DFT results

At the r2SCAN with semicore states level, an In atom (bonded to 6 O at 2.09 to 2.58 Å) in amorphous In-Ga-Zn oxide (In:Ga:Zn = 3:1:1) (defect-free, quenched sample 8) (remark: such values missed their lab check, which had only other elements; a learned potential made the glass) shows a ¹¹⁵In nuclear quadrupole coupling constant (C_Q) of 189 MHz.
At the r2SCAN level, an In atom (bonded to 5 O and 1 H; to 5 O without the defect; 2.04 Å from the defect) at interstitial H (charge -1; as H on metal; nearest metals Zn at 1.7 Å, In at 2.0 Å, Zn at 2.5 Å, In at 3.1 Å and In at 3.3 Å) in amorphous In-Zn-O with In:Zn = 2:1 (remark: such values missed their lab check, which had only other elements; a learned potential made the glass; usually not the lowest form at this charge; includes a lasting rearrangement of the glass) shows a ¹¹⁵In nuclear quadrupole coupling constant (C_Q) of 145 MHz and an EFG tensor asymmetry of 0.70.
According to LAK on r2SCAN geometries, an In atom (bonded to 6 O at 2.09 to 2.36 Å) in amorphous InGaZnO_x (In/Ga/Zn molar ratio 3/2/1) (defect-free, quenched sample 4) (remark: such values missed their lab check, which had only other elements; a learned potential made the glass) has a ¹¹⁵In nuclear quadrupole coupling constant (C_Q) of 316 MHz.
According to HSE06 on r2SCAN geometries, an In atom (bonded to 6 O; to 5 O without the defect; 3.74 Å from the defect) at an O vacancy holding one H (charge -1; as H on metal; the missing O was bonded to 2 In and 2 Ga; nearest metals In at 1.6 Å, In at 2.0 Å, Ga at 2.2 Å, Ga at 3.0 Å and Ga at 3.3 Å) in amorphous In-Ga-O with In:Ga = 2:1 (remark: such values missed their lab check, which had only other elements; a learned potential made the glass; it may ionize in a larger cell; metals trap two of the electrons, and in HSE06 such forms are almost never as stable as charge +1; includes a lasting rearrangement of the glass) has a ¹¹⁵In nuclear quadrupole coupling constant (C_Q) of 163 MHz.
According to LAK on r2SCAN geometries, an In atom (with a share of the trapped electrons; neighbours O at 2.16, 2.17, 2.25, 2.30 and 2.39 Å; nearest metal In at 2.89 Å; 4.62 Å from the defect) at interstitial H (charge -1; as a hydroxyl; nearest metals Ga at 2.5 Å, In at 2.7 Å, In at 2.9 Å, In at 2.9 Å and In at 2.9 Å) in amorphous InGaZnO_x (In/Ga/Zn molar ratio 10/1/1) (remark: such values missed their lab check, which had only other elements; a learned potential made the glass; metals trap two of the electrons, and in HSE06 such forms are almost never as stable as charge +1) has a ¹¹⁵In nuclear quadrupole coupling constant (C_Q) of 161 MHz and an EFG tensor asymmetry of 0.72.
At the r2SCAN level, an In atom (with a share of the trapped electrons; neighbours O at 2.16, 2.16, 2.19 and 2.33 Å; nearest metal In at 2.93 Å; 1.87 Å from the defect) at an O vacancy (charge 0; the missing O was bonded to 3 In; nearest metals In at 1.5 Å, In at 1.9 Å, In at 2.7 Å, In at 2.8 Å and Zn at 2.9 Å) in amorphous In-Zn-O with In:Zn = 5:1 (remark: such values missed their lab check, which had only other elements; a learned potential made the glass) shows a ¹¹⁵In nuclear quadrupole coupling constant (C_Q) of -176 MHz and an EFG tensor asymmetry of 0.66.
According to LAK on r2SCAN geometries, an In atom (bonded to 5 O; 3.57 Å from the defect) at an O vacancy with one H 2.2 Å away (charge -1; as H on metal; the missing O was bonded to 1 Ga and 2 Zn; the metals nearest to the vacant site are In at 1.6 Å, In at 1.8 Å, Ga at 2.5 Å, Zn at 2.6 Å and Zn at 3.2 Å) in amorphous InGaZnO_x (In/Ga/Zn molar ratio 2/1/3) (remark: such values missed their lab check, which had only other elements; a learned potential made the glass; the structure isn't a minimum in HSE06; metals trap two of the electrons, and in HSE06 such forms are almost never as stable as charge +1; includes a lasting rearrangement of the glass) has a ¹¹⁵In nuclear quadrupole coupling constant (C_Q) of -261 MHz.
At the r2SCAN with semicore states level, an In atom (bonded to 6 O at 2.10 to 2.37 Å) in amorphous In2O3 (defect-free, quenched sample 5) (remark: such values missed their lab check, which had only other elements; a learned potential made the glass; the sign means little, as η is near 1) shows a ¹¹⁵In nuclear quadrupole coupling constant (C_Q) of -206 MHz.